Simulation summary

DFT (PBEsol) predicts that orthorhombic Ga$_{2}$MoSc (space group Pmm2, No. 25) has a DOS within ~0.2 eV of E$_{F}$ of 0.707 states/eV per atom and a Fermi-surface average of v$_{F}$ of 3.124 10⁵ m/s.
PW91 gives rock-salt TiN (space group Fm$\bar{3}$m, No. 225) a DOS within ~0.2 eV of E$_{F}$ of 0.424 states/eV per atom and a Fermi-surface average of v$_{F}$ of 7.031 10⁵ m/s.
DFT-LDA predicts that trigonal HfWS$_{2}$Se$_{2}$ (space group P3m1, No. 156) has a DOS within ~0.2 eV of E$_{F}$ of 0.168 states/eV per atom.
DFT-LDA predicts that BiSbTe3 (space group Cm) (remark: doubtful) has a DOS within ~0.2 eV of E$_{F}$ of 0.058 states/eV per atom.
AM05 gives Ni3In2Bi2 (space group C2/m) (+3% biaxial strain in the (100) plane) a DOS within ~0.2 eV of E$_{F}$ of 0.568 states/eV per atom.
PBE+D3(BJ) predicts that trigonal SnSeTe (space group P3m1, No. 156) ((0001) plane strained biaxially by +1%) has a DOS within ~0.2 eV of E$_{F}$ of 0.513 states/eV per atom, a Fermi-surface average of v$_{F}$ of 7.405 10⁵ m/s, an elastic strain energy of 0.777 meV/atom and an average in-plane stress (tensile positive) of 0.582 GPa.
r2SCAN meta-GGA predicts that γ-CuTi-type AgTi has a DOS within ~0.2 eV of E$_{F}$ of 0.417 states/eV per atom.
WC predicts that cubic BiNiCuAg (space group F$\bar{4}$3m, No. 216) (cell parameters taken from AgCuNiSn) has a DOS within ~0.2 eV of E$_{F}$ of 0.341 states/eV per atom, a Fermi-surface average of v$_{F}$ of 6.407 10⁵ m/s and a largest local spin magnetic moment μ$_{spin}$ of 0.000 μB.
DFT (PBEsol) gives cubic PtFeV$_{6}$ (space group Pm$\bar{3}$, No. 200) a DOS within ~0.2 eV of E$_{F}$ of 0.716 states/eV per atom.
DFT (PBE) predicts that orthorhombic AgCoW$_{2}$ (space group Pmmm, No. 47) (cell parameters taken from Ru$_{2}$CoAg) has a DOS within ~0.2 eV of E$_{F}$ of 0.805 states/eV per atom, a Fermi-surface average of v$_{F}$ of 3.088 10⁵ m/s, a spin polarisation of the electronic states near the Fermi level of 12.57 %, a Drude ħω_p (rms average over x, y and z) of 4.703 eV and a (ρλ)_avg over directions of 10.13 10⁻¹⁶ Ω m².
DFT (PBE) gives body-centered cubic Ti (at 5 GPa) a DOS within ~0.2 eV of E$_{F}$ of 2.167 states/eV per atom and a Fermi-surface average of v$_{F}$ of 3.097 10⁵ m/s.
TPSS gives Mo2HfCN2 (space group P3m1) a DOS within ~0.2 eV of E$_{F}$ of 0.469 states/eV per atom.
DFT (PBE) predicts that trigonal Sn$_{2}$VS$_{6}$ (space group P$\bar{3}$m1, No. 164) has a DOS within ~0.2 eV of E$_{F}$ of 0.298 states/eV per atom, a spin polarisation of the electronic states near the Fermi level of 85.64 % and a largest local spin magnetic moment μ$_{spin}$ of 1.178 μB.
DFT-LDA gives PdTe2 (space group P-3m1) (at 4 GPa) a DOS within ~0.2 eV of E$_{F}$ of 0.478 states/eV per atom and a Fermi-surface average of v$_{F}$ of 6.853 10⁵ m/s.
rVV10 gives tetragonal NbZrPb$_{2}$O$_{6}$ (space group P4mm, No. 99) a DOS within ~0.2 eV of E$_{F}$ of 0.489 states/eV per atom.
TPSS predicts that hexagonal close-packed Pt has a DOS within ~0.2 eV of E$_{F}$ of 1.754 states/eV per atom and a Fermi-surface average of v$_{F}$ of 3.997 10⁵ m/s.